First-principles data

Crystal & Case & Method & Remark & Result \\
\hline
In$_{0.25}$Ga$_{0.75}$As on (001) GaAs with Bi substitution for As at the interface & 1.56 × 10¹⁴ atoms per square centimeter & hybrid DFT (HSE06) & - & energy change on moving the impurity from the main interface site to the As site in the bulk of GaAs 0.01 eV; relative energy E$_{rel}$ at the arsenic site in the 4th atomic plane of GaAs (main interface site as reference) 0.00 eV; energy difference ΔE (As site in the 2nd GaAs atomic plane minus main interfacial site) 0.00 eV; energy change on moving the impurity from the main interface site to the As site in the bulk of In$_{0.25}$Ga$_{0.75}$As 0.02 eV \\
Co impurity at the W site of the WSi$_2$(110)/Si(001) heterointerface & 1.12 × 10¹⁴ atoms per square centimeter & DFT (r2SCAN) & another sort of site lies lower; an idealized interface; this method failed its lab check & ΔE (interstitial in Si bulk minus main interface site) 2.30 eV; interstitial site energy at the interface, referenced to the main interface site -0.37 eV; energy difference ΔE (W site in the 2nd WSi$_2$ atomic plane minus main interfacial site) 0.00 eV; energy change on moving the impurity from the main interface site to the W site in the bulk of WSi$_2$ 1.41 eV \\
Be substituting for Ga at the Al(001)/GaAs(001) interface, As-terminated & 1.56 × 10¹⁴ atoms per square centimeter & hybrid DFT (HSE06) & an idealized interface; the same calculation in r2SCAN failed its lab check on Si and Ge & energy change on moving the impurity from the main interface site to the Ga site in the bulk of GaAs 0.50 eV; relative energy E$_{rel}$ at the gallium site in the 4th atomic plane of GaAs (main interface site as reference) 0.19 eV; energy difference ΔE (Ga site in the 2nd GaAs atomic plane minus main interfacial site) 0.00 eV \\
Sb_Si at the C49-TiSi$_2$(021)/Si(110) interface & 1.19 × 10¹⁴ atoms per square centimeter & hybrid DFT (HSE06) & the contact is strongly strained; an idealized interface; the same calculation in r2SCAN failed its lab check & relative energy when substituting for Si in the bulk-like region of Si (main interface site = 0) 1.52 eV; ΔE (substituting for Si in Si atomic layer 3, relative to the main interface site) 1.02 eV; relative energy E$_{rel}$ on a lattice site in the 1st atomic plane of Si (main interface site taken as zero) 0.00 eV; relative energy of a dopant substituting for Si in bulk C49-TiSi$_2$ (main interface site = 0) 1.55 eV \\
B in place of Ga at the interface of InAs on GaSb(001) & 1.33×10¹⁴ per cm² & DFT (r2SCAN) & - & energy change on moving the impurity from the main interface site to the Ga site in the bulk of GaSb 0.00 eV; energy on the Ga site in the eighth atomic layer of GaSb relative to the main interface site 0.00 eV; relative energy E$_{rel}$ at the gallium site in the 4th atomic plane of GaSb (main interface site as reference) 0.00 eV; energy difference ΔE (Ga site in the 2nd GaSb atomic plane minus main interfacial site) 0.02 eV \\
interfacial Br_i in Si$_{0.5}$Ge$_{0.5}$/Si(110) & 1.19 × 10¹⁴ atoms per square centimeter & hybrid DFT (HSE06) & another sort of site lies lower; the alloy is an ordered stand-in & ΔE (interstitial in Si bulk minus main interface site) 0.19 eV; energy with respect to the main interfacial site when replacing germanium in the first atomic layer of Si$_{0.5}$Ge$_{0.5}$ -0.06 eV; interstitial site energy at the interface, referenced to the main interface site 0.00 eV; ΔE (interstitial in Si$_{0.5}$Ge$_{0.5}$ interior minus main interface site) -0.02 eV \\
Tl substituting for Ge or Si at the interface of Ge grown on Si$_{0.25}$Ge$_{0.75}$(001) & 1.59 × 10¹⁴ atoms per square centimeter & DFT (r2SCAN) & the alloy is an ordered stand-in & relative energy E$_{rel}$ on a lattice site in the 1st atomic plane of Ge (main interface site taken as zero) 0.02 eV; solute energy relative to the main interface site (Ge site, second atomic layer on the Ge side) 0.00 eV; relative energy when substituting for Ge in the bulk-like region of Ge (main interface site = 0) -0.01 eV \\
hydrogen on an interstitial interface site of a ScSi(010) film on Si(001) & 1.69 × 10¹⁴ atoms per square centimeter & hybrid DFT (HSE06) & an idealized interface; the same calculation in r2SCAN failed its lab check & ΔE (interstitial in Si bulk minus main interface site) 2.04 eV; interstitial site energy at the interface, referenced to the main interface site 0.00 eV; ΔE (interstitial in ScSi interior minus main interface site) -0.06 eV \\
Ga_Ge or Ga_Si at the Ge/Si(110) interface & 1.59 × 10¹⁴ atoms per square centimeter & DFT (r2SCAN) & - & solute energy relative to the main interface site (Ge site, second atomic layer on the Ge side) 0.00 eV; relative energy when substituting for Ge in the bulk-like region of Ge (main interface site = 0) -0.07 eV \\
As in place of N at the interface of Al0.25Ga0.75N on GaN(0001) & 2.85×10¹⁴ per cm² & hybrid DFT (HSE06) & - & energy change on moving the impurity from the main interface site to the N site in the bulk of GaN 0.02 eV; relative energy E$_{rel}$ at the nitrogen site in the 4th atomic plane of GaN (main interface site as reference) 0.00 eV; energy difference ΔE (N site in the 2nd GaN atomic plane minus main interfacial site) 0.01 eV; energy change on moving the impurity from the main interface site to the N site in the bulk of Al$_{0.25}$Ga$_{0.75}$N 0.33 eV \\
Sn substituting for Si at the NiSi(101)/Si(111) interface & 1.95 × 10¹⁴ atoms per square centimeter & hybrid DFT (HSE06) & an idealized interface; the same calculation in r2SCAN failed its lab check & relative energy when substituting for Si in the bulk-like region of Si (main interface site = 0) 0.55 eV; ΔE (substituting for Si in Si atomic layer 3, relative to the main interface site) 0.41 eV; energy with respect to the main interfacial site when replacing silicon in the first atomic layer of NiSi 0.00 eV; energy change on moving the impurity from the main interface site to the Si site in the bulk of NiSi 0.95 eV \\
Si$_{0.75}$Ge$_{0.25}$/Si(110) heterostructure with an interfacial Ge or Si atom replaced by As & 1.19 × 10¹⁴ atoms per square centimeter & DFT (r2SCAN) & the alloy is an ordered stand-in & energy difference ΔE (Ge site in the 2nd Si$_{0.75}$Ge$_{0.25}$ atomic plane minus main interfacial site) 0.00 eV; energy change on moving the impurity from the main interface site to the Si site in the bulk of Si$_{0.75}$Ge$_{0.25}$ 0.05 eV; energy change on moving the impurity from the main interface site to the Ge site in the bulk of Si$_{0.75}$Ge$_{0.25}$ -0.02 eV \\
H as an interstitial at the interface of NiSi2(001) on Si(001) & 1.69×10¹⁴ per cm² & hybrid DFT (HSE06) & another sort of site lies lower; an idealized interface; the same calculation in r2SCAN failed its lab check & ΔE (interstitial in Si bulk minus main interface site) 1.49 eV; interstitial site energy at the interface, referenced to the main interface site 0.00 eV; ΔE (interstitial in NiSi$_2$ interior minus main interface site) 1.43 eV \\
interfacial As_Si in the graded model of SiO$_2$ on Si(001) & 1.69 × 10¹⁴ atoms per square centimeter & DFT (r2SCAN) & a nearly equal site gives another shift; energies inside the oxide are probably several eV too high; an idealized interface; this method failed its lab check & relative energy when substituting for Si in the bulk-like region of Si (main interface site = 0) 0.01 eV; energy change on moving the solute from the main interface site to a substitutional site in the 6th Si atomic layer 0.06 eV; ΔE (substituting for Si in Si atomic layer 3, relative to the main interface site) 0.09 eV; solute energy relative to the main interface site (Si site, second atomic layer on the Si side) 0.00 eV; relative energy E$_{rel}$ on a lattice site in the 1st atomic plane of Si (main interface site taken as zero) 1.71 eV; energy change on moving the impurity from the main interface site to the Si site in the bulk of SiO$_2$ 6.47 eV \\
Ge in place of Si at the interface of SiO2 on Si(001), rough model & 1.69×10¹⁴ per cm² & DFT (r2SCAN) & energies inside the oxide are probably several eV too high; an idealized interface; this method failed its lab check & relative energy when substituting for Si in the bulk-like region of Si (main interface site = 0) 0.07 eV; energy change on moving the solute from the main interface site to a substitutional site in the 6th Si atomic layer 0.07 eV; ΔE (substituting for Si in Si atomic layer 3, relative to the main interface site) 0.00 eV; relative energy E$_{rel}$ on a lattice site in the 1st atomic plane of Si (main interface site taken as zero) 0.73 eV; solute energy relative to the main interface site (Si site, second atomic layer on the Si side) 0.00 eV; energy change on moving the impurity from the main interface site to the Si site in the bulk of SiO$_2$ 3.97 eV \\
Se in place of Ge at the interface of NiGe(010) on Ge(001) & 1.55×10¹⁴ per cm² & hybrid DFT (HSE06) & an idealized interface; the same calculation in r2SCAN failed its lab check & relative energy when substituting for Ge in the bulk-like region of Ge (main interface site = 0) 1.61 eV; ΔE (substituting for Ge in Ge atomic layer 3, relative to the main interface site) 0.76 eV; energy with respect to the main interfacial site when replacing germanium in the first atomic layer of NiGe 0.00 eV; energy change on moving the impurity from the main interface site to the Ge site in the bulk of NiGe 0.74 eV \\
W in place of Ti at the interface of TiC(111) on 4H-SiC(0001) & 3.05×10¹⁴ per cm² & DFT (r2SCAN) & an idealized interface; this method failed its lab check on Si and Ge & energy with respect to the main interfacial site when replacing titanium in the first atomic layer of TiC 0.38 eV; site energy for Ti-site substitution in the third atomic plane of TiC (referenced to the main interfacial site) 0.00 eV; energy change on moving the impurity from the main interface site to the Ti site in the bulk of TiC 0.17 eV \\
phosphorus substituting for germanium at the Al(001)/Ge(001) interface & 1.55 × 10¹⁴ atoms per square centimeter & DFT (r2SCAN) & an idealized interface; this method failed its lab check & relative energy when substituting for Ge in the bulk-like region of Ge (main interface site = 0) 0.89 eV; energy change on moving the solute from the main interface site to a substitutional site in the 6th Ge atomic layer 0.71 eV; ΔE (substituting for Ge in Ge atomic layer 3, relative to the main interface site) 0.39 eV; solute energy relative to the main interface site (Ge site, second atomic layer on the Ge side) 0.25 eV; relative energy E$_{rel}$ on a lattice site in the 1st atomic plane of Ge (main interface site taken as zero) 0.00 eV; relative energy E$_{rel}$ on a lattice site in the 1st atomic plane of Al (main interface site taken as zero) 0.20 eV \\
In in place of Si at the interface of C49-TiSi2(010) on Si(001) & 1.69×10¹⁴ per cm² & hybrid DFT (HSE06) & a nearly equal site gives another shift; the contact is strongly strained; an idealized interface; the same calculation in r2SCAN failed its lab check & relative energy when substituting for Si in the bulk-like region of Si (main interface site = 0) 1.25 eV; ΔE (substituting for Si in Si atomic layer 3, relative to the main interface site) 0.73 eV; relative energy E$_{rel}$ on a lattice site in the 1st atomic plane of Si (main interface site taken as zero) 0.00 eV; relative energy of the impurity substituting for Si in the first C49-TiSi$_2$ atomic layer, referenced to the main interface site 0.14 eV; relative energy of a dopant substituting for Si in bulk C49-TiSi$_2$ (main interface site = 0) 1.54 eV \\
NiSi(001)/Si(001) junction with Co replacing Ni at the interface & 1.12 × 10¹⁴ atoms per square centimeter & DFT (r2SCAN) & the contact is strongly strained; an idealized interface; this method failed its lab check & ΔE (interstitial in Si bulk minus main interface site) 2.29 eV; site energy for Ni-site substitution in the third atomic plane of NiSi (referenced to the main interfacial site) 0.04 eV; relative energy E$_{rel}$ at the nickel site in the 4th atomic plane of NiSi (main interface site as reference) 0.00 eV; energy change on moving the impurity from the main interface site to the Ni site in the bulk of NiSi -0.06 eV \\
Si$_{0.75}$Ge$_{0.25}$/Si(001) heterostructure with an interfacial Ge or Si atom replaced by Mg & 1.69 × 10¹⁴ atoms per square centimeter & hybrid DFT (HSE06) & the alloy is an ordered stand-in & relative energy when substituting for Si in the bulk-like region of Si (main interface site = 0) 0.30 eV; energy difference ΔE (Ge site in the 2nd Si$_{0.75}$Ge$_{0.25}$ atomic plane minus main interfacial site) 0.10 eV; energy difference ΔE (Si site in the 2nd Si$_{0.75}$Ge$_{0.25}$ atomic plane minus main interfacial site) 0.00 eV; energy change on moving the impurity from the main interface site to the Si site in the bulk of Si$_{0.75}$Ge$_{0.25}$ -0.05 eV \\
PtSi(110)/Si$_{0.5}$Ge$_{0.5}$(111) interface with Bi substituted for Ge or Si & 1.25 × 10¹⁴ atoms per square centimeter & hybrid DFT (HSE06) & a lone dopant may differ; an idealized interface; the same calculation in r2SCAN failed its lab check & energy change on moving the impurity from the main interface site to the Ge site in the bulk of Si$_{0.5}$Ge$_{0.5}$ 1.15 eV; site energy for Si-site substitution in the third atomic plane of Si$_{0.5}$Ge$_{0.5}$ (referenced to the main interfacial site) 0.34 eV; energy difference ΔE (Si site in the 2nd Si$_{0.5}$Ge$_{0.5}$ atomic plane minus main interfacial site) 0.05 eV; energy with respect to the main interfacial site when replacing germanium in the first atomic layer of Si$_{0.5}$Ge$_{0.5}$ 0.00 eV; energy change on moving the impurity from the main interface site to the Si site in the bulk of PtSi 2.15 eV \\
B substituting for Si at the NiSi(212)/Si(001) interface & 1.69 × 10¹⁴ atoms per square centimeter & DFT (r2SCAN) & the contact is strongly strained; an idealized interface; this method failed its lab check & relative energy when substituting for Si in the bulk-like region of Si (main interface site = 0) 0.46 eV; energy change on moving the dopant from the main interface site to the Si lattice site in the seventh atomic layer on the Si side 0.37 eV; ΔE (substituting for Si in Si atomic layer 3, relative to the main interface site) 0.01 eV; solute energy relative to the main interface site (Si site, second atomic layer on the Si side) 0.00 eV; relative energy E$_{rel}$ on a lattice site in the 1st atomic plane of Si (main interface site taken as zero) 0.38 eV; energy change on moving the impurity from the main interface site to the Si site in the bulk of NiSi 0.92 eV \\
substitutional Se on Ge or Si sites at the Si/Si$_{0.75}$Ge$_{0.25}$(001) heterointerface & 1.66 × 10¹⁴ atoms per square centimeter & hybrid DFT (HSE06) & the alloy is an ordered stand-in & energy change on moving the impurity from the main interface site to the Ge site in the bulk of Si$_{0.75}$Ge$_{0.25}$ 0.00 eV; site energy for Ge-site substitution in the third atomic plane of Si$_{0.75}$Ge$_{0.25}$ (referenced to the main interfacial site) 0.00 eV; energy difference ΔE (Ge site in the 2nd Si$_{0.75}$Ge$_{0.25}$ atomic plane minus main interfacial site) 0.00 eV; relative energy when substituting for Si in the bulk-like region of Si (main interface site = 0) 0.04 eV \\
copper on an interstitial interface site of a TiSi(111) film on Si(001) & 1.12 × 10¹⁴ atoms per square centimeter & hybrid DFT (HSE06) & another sort of site lies lower; a nearly equal site gives another shift; an idealized interface; the same calculation in r2SCAN failed its lab check & ΔE (interstitial in Si bulk minus main interface site) 1.62 eV; interstitial site energy at the interface, referenced to the main interface site 0.00 eV; relative energy E$_{rel}$ on a lattice site in the 1st atomic plane of Si (main interface site taken as zero) -0.15 eV; ΔE (interstitial in TiSi interior minus main interface site) 2.34 eV \\
Y impurity at the Pt site of the PtSi(110)/Si(111) heterointerface & 1.3 × 10¹⁴ atoms per square centimeter & hybrid DFT (HSE06) & another sort of site lies lower; a lone dopant may differ; an idealized interface; the same calculation in r2SCAN failed its lab check & interfacial substitutional (Si site) energy offset from the main interface site -0.56 eV; energy difference ΔE (Pt site in the 2nd PtSi atomic plane minus main interfacial site) 0.00 eV; energy change on moving the impurity from the main interface site to the Pt site in the bulk of PtSi 1.87 eV \\
In in place of Al or Ga at the interface of AlN on GaN(0001) & 2.85×10¹⁴ per cm² & DFT (r2SCAN) & - & energy change on moving the impurity from the main interface site to the Ga site in the bulk of GaN 0.13 eV; ΔE vs. main interface site (replacing Ga, GaN atomic layer 5) 0.13 eV; site energy for Ga-site substitution in the third atomic plane of GaN (referenced to the main interfacial site) 0.12 eV; energy with respect to the main interfacial site when replacing gallium in the first atomic layer of GaN 0.14 eV; energy difference ΔE (Al site in the 2nd AlN atomic plane minus main interfacial site) 0.00 eV; energy change on moving the impurity from the main interface site to the Al site in the bulk of AlN 0.00 eV \\
Zn in place of Si at the interface of GaP on Si(001) & 1.69×10¹⁴ per cm² & hybrid DFT (HSE06) & - & relative energy when substituting for Si in the bulk-like region of Si (main interface site = 0) 0.94 eV; relative energy E$_{rel}$ on a lattice site in the 1st atomic plane of Si (main interface site taken as zero) 0.00 eV \\
interfacial sulfur impurity on silicon lattice sites, epitaxial CoSi$_2$(111) on Si(111), type A & 1.95 × 10¹⁴ atoms per square centimeter & DFT (r2SCAN) & a nearly equal site gives another shift; the contact is strongly strained; a lone dopant may differ; an idealized interface; this method failed its lab check & relative energy when substituting for Si in the bulk-like region of Si (main interface site = 0) 0.18 eV; energy change on moving the solute from the main interface site to a substitutional site in the 6th Si atomic layer 0.16 eV; ΔE (substituting for Si in Si atomic layer 3, relative to the main interface site) 0.12 eV; relative energy E$_{rel}$ on a lattice site in the 1st atomic plane of Si (main interface site taken as zero) 0.03 eV; energy with respect to the main interfacial site when replacing silicon in the first atomic layer of CoSi$_2$ 0.00 eV; energy difference ΔE (Co site in the 2nd CoSi$_2$ atomic plane minus main interfacial site) -0.05 eV \\
zinc sitting on aluminum or gallium sites where the Al$_{0.5}$Ga$_{0.5}$As layer meets the underlying GaAs(001) & 1.56 × 10¹⁴ atoms per square centimeter & DFT (r2SCAN) & - & energy change on moving the impurity from the main interface site to the Ga site in the bulk of GaAs -0.03 eV; energy on the Ga site in the eighth atomic layer of GaAs relative to the main interface site -0.02 eV; relative energy E$_{rel}$ at the gallium site in the 4th atomic plane of GaAs (main interface site as reference) 0.00 eV; energy difference ΔE (Ga site in the 2nd GaAs atomic plane minus main interfacial site) 0.02 eV; energy with respect to the main interfacial site when replacing gallium in the first atomic layer of Al$_{0.5}$Ga$_{0.5}$As 0.06 eV; energy with respect to the main interfacial site when replacing aluminum in the first atomic layer of Al$_{0.5}$Ga$_{0.5}$As 0.04 eV \\
Zr in place of Ti at the interface of TiSi(101) on Si(001) & 1.69×10¹⁴ per cm² & hybrid DFT (HSE06) & an idealized interface; the same calculation in r2SCAN failed its lab check & energy with respect to the main interfacial site when replacing titanium in the first atomic layer of TiSi 0.08 eV; site energy for Ti-site substitution in the third atomic plane of TiSi (referenced to the main interfacial site) 0.00 eV; energy change on moving the impurity from the main interface site to the Ti site in the bulk of TiSi 0.04 eV \\
In substituting for Si at the Er$_3$Si$_5$(0001)/Si(111) interface & 1.3 × 10¹⁴ atoms per square centimeter & DFT (r2SCAN) & an idealized interface; this method failed its lab check & relative energy when substituting for Si in the bulk-like region of Si (main interface site = 0) 1.00 eV; energy change on moving the solute from the main interface site to a substitutional site in the 6th Si atomic layer 0.86 eV; ΔE (substituting for Si in Si atomic layer 3, relative to the main interface site) 0.59 eV; solute energy relative to the main interface site (Si site, second atomic layer on the Si side) 0.00 eV; relative energy E$_{rel}$ on a lattice site in the 1st atomic plane of Si (main interface site taken as zero) 0.18 eV; energy difference ΔE (Si site in the 2nd Er$_3$Si$_5$ atomic plane minus main interfacial site) 0.12 eV \\